compound & system & theory & remark & areal density of contacts between oxygen in the film and tungsten in the electrode [per nm²] & closest O(film)···W(electrode) contact [Å] & mean contact distance between the film's oxygen and the electrode's tungsten atoms [Å] & areal density of contacts between zirconium in the film and tungsten in the electrode [per nm²] & closest Zr(film)···W(electrode) contact [Å] & mean contact distance between the film's zirconium and the electrode's tungsten atoms [Å] \\
\hline
ferroelectric Pca2_1 Hf$_{0.5}$Zr$_{0.5}$O$_{2}$(001) film sandwiched between W(110) electrodes under short-circuit conditions & 8 cation planes thick, ordered alloy, bcc W strained to fit the film, abrupt single-domain model, polarization counted from cubic fluorite, with Al in place of all the outermost cations and 1/2 O removed for each outermost cation at its top interface, polarized away from the top interface, at the interface that the polarization points toward & r2SCAN+rVV10 & not checked against measurements & 8.8 & 2.01 & 2.08 & 15.1 & 2.84 & 3.28 \\
Pca2_1 ZrO$_{2}$(111) ferroelectric capacitor with W(111) electrodes under short-circuit boundary conditions & 6 cation planes thick, bcc W strained to fit the film, abrupt single-domain model, polarization counted from cubic fluorite, at the interface that the polarization points toward & r2SCAN+rVV10 & not checked against measurements; the electrode is strained by up to 7.2% & 6.6 & 1.98 & 2.00 & 28.4 & 3.07 & 3.52 \\